DFT results

As2 Fe1 Rh1 Sr1 in F222, F222 ordered phase
functional: HSE06
remark: doubtful: it includes the strain energy of another functional's geometry
formation energy per atom: -0.53 eV atom⁻¹

thiourea in P-42_1m
functional: HSE06+D3
remark: doubtful: two programs disagree under rVV10
cell length a: 6.043 Å

Br1 Hg1 I1 in Cmc2_1, at 1 gigapascals
functional: MACE-MPA-0+D3(BJ) (machine-learned potential)
atomic volume: 32.6 Å³ per atom

In1 S2 Sc1 in P6_3/mmc, (10-10) in-plane biaxial strain of +0.5%
functional: HSE06
CBM effective mass: 0.41 m0

Fe2Co3Pt in P-3m1, +2.4% uniaxial strain along [0001]
functional: WC
density of states within about 0.2 eV of the Fermi energy: 0.856 states/eV per atom
electron spin polarization in an energy window around EF: -42.57 %
largest atomic spin magnetic moment: 2.633 Bohr magnetons

Ge2 H6 Zn1 in P2_1/c
functional: revM06
theoretical energy gap: 4.73 eV

Cs3 O4 Ru1 in I4/mmm
functional: TM
remark: doubtful: it includes the strain energy of another functional's geometry
formation energy per atom: -1.28 eV atom⁻¹

Ba3 Ni1 in Cmmm
functional: PBEsol+DMFT
largest long-lived d-shell local moment in the paramagnetic state: 0.019 Bohr magnetons
maximum equal-time d-shell moment: 0.780 Bohr magnetons
QP mass enhancement: 1.007

Pd3Ni2 in C2/c, spins alternating (001) planes
functional: r2SCAN
mass per unit volume: 10.74 g cm⁻³
mean nearest-neighbour distance: 2.577 Å

N1 Sn1 Y3 in Pm-3m
functional: SevenNet-l3i5 (machine-learned potential)
wavenumber of the lowest-lying optical phonon at the Brillouin zone centre (negative if imaginary): 92.79 cm-1

Li1 S1 Sb1 in P2_1/m
functional: LDA
atomic volume: 21.9 Å³ per atom

Mg2AlSbN4 in Pmn21, -0.75% uniaxial strain along [001]
functional: HSE06
theoretical energy gap: 3.16 eV

Nb1 Sn2 Te4 in C2/m
functional: r2SCAN
mass per unit volume: 6.290 g cm⁻³
mean nearest-neighbour distance: 2.890 Å
cell length a: 16.10 Å
b-axis lattice constant: 4.031 Å
c: 7.672 Å
interaxial angle β in the conventional cell: 116.9 degrees

As4 Cd1 Ge2 Zn1 in I-4, uniaxial strain ε = -0.8% along [001]
functional: HSE06
theoretical minimum direct band gap: 0.712 eV
elastic strain energy: 0.302 meV/atom
uniaxial tensile stress (negative in compression): -0.498 GPa

Pd6 Si1 in P4/mmm, at 6 gigapascals
functional: OFR2
atomic volume: 14.4 Å³ per atom

Cd1 O4 Zn1 in P2_1/c
functional: PBEsol
atomic volume: 11.0 Å³ per atom